compound; space group; functional; remark; maximum phonon frequency without non-analytical term correction (NAC) [cm⁻¹]; E_ZPE [eV per atom]; molar vibrational entropy at 298 K (per mole of formula units) [J/(mol K)]
Pt7Zn12; Pbam; rev-vdW-DF2; -; 241; 0.024; 759.4
VCl4; P21/c; rev-vdW-DF2; open d shells are described poorly without a U; 487; 0.033; 204.9